We ran r²SCAN on a sheet of Sn2SSe [Pmc21] (1 layer) and found that its E_vac − E_VBM is 4.62 eV.